First-principles data

formula & symmetry & system & theory & remark & shortest B–N bond in the B dislocation core [angstrom] & maximum B–N bond length at the B core [angstrom] & shortest B–B bond in the B dislocation core [angstrom] & max. B-B bond length, B core [angstrom] \\
\hline
BN & F-43m & Frank partial of interstitial type, Burgers vector 1/3⟨111⟩, line along ⟨110⟩, fault plane (111), lowest core structure found, dipole array with cores 12 Å apart & r²SCAN & not checked against measurements; the cell has little or no gap, so it may not be converged & 1.47 & 1.70 & 1.64 & 2.02 \\